Calculations on wurtzite GaN with a V_Ga–O_N pair at the 180° (10-10) domain boundary (IDB* zigzag boundary, defect charge q = -2, at (0.333, 0.667, 0) and (0.333, 0.667, -0.5) in units of the non-polar parent's lattice vectors, sheet density of one defect per 99 Å², wall translated with a flat profile) with PBEsol on r2SCAN+rVV10 geometries (remark: not checked against measurements; the defect partly reverses its neighbours; uncorrected for its images' field, which can attract the wall) yield a migration barrier for the domain-wall step through the defect, easier direction of 2.063 eV, a domain-wall step barrier through the defect, harder direction of 2.602 eV, an overall energy barrier for the domain wall to pass the defect, easier direction of 3.555 eV and a highest overall energy barrier for domain-wall motion past the defect in the harder direction of 4.534 eV. With r2SCAN+rVV10, we obtain for the reaction C4H9S* → C4H8 + SH* at a full inhibitor layer of butanethiol (bound by BuSH → C4H9S* + ½ H2; 5.9 per nm²) on clean Mo(110) (simulation cell cross-section 1.54 nm²) (remark: this method missed its lab check on layers' densities and losses; a higher saddle may lie on the way) a barrier height of 1.76 eV and a maximum activation energy from any minimum along the reaction path of 1.97 eV.